With DFT (r2SCAN), we obtain for monoclinic CoPSc [P2₁/m, monoclinic] an average Bader charge of Sc of 1.55 e, an average Bader charge of Co of -0.17 e and an average Bader charge of P of -1.38 e.
With r²SCAN+rVV10, we obtain for In2Te2Se [Cc] an average electron effective mass of 0.16 m₀.
With DFT (r2SCAN), we obtain for SrAl3AmO7 [Cmm2] an Al–O nearest-neighbor distance of 1.73 Å, an Am–O nearest-neighbor distance of 2.32 Å and a Sr–O nearest-neighbor distance of 2.55 Å.
Calculations on rhombohedral BaMo₂O₈Tl₂ [R-3m, rhombohedral] with DFT (r2SCAN) yield a mh (∥ ab) of 1.1 m₀ and a c-axis hole effective mass of 1.9 m₀.
With DFT (r2SCAN), we obtain for NpIrAl4Si2 [P4/mmm] a ρλ product along the least favorable axis of 40.4 ×10⁻¹⁶ Ω m².
With DFT (r2SCAN), we obtain for MgVRhIr [P4mm] an average spin moment per V atom including induced moments of 0.89 μB.
With DFT (r2SCAN), we obtain for Y2ReB6 [Pbam] a Vzz(Re) of 10.7 ×10²¹ V/m², a Re-site field-gradient asymmetry parameter of 0.36, a Re quadrupolar coupling magnitude of 501 MHz and a highest nuclear quadrupole resonance frequency of rhenium of 147 MHz.
With DFT (r2SCAN), we obtain for orthorhombic GaRh₃Zn₂ [Cmmm, orthorhombic] a 4p orbital population per Ga atom (occupied states) of 2.3 and a normalized first moment of the occupied Ga 4p projected density of states about EF of -3.97 eV.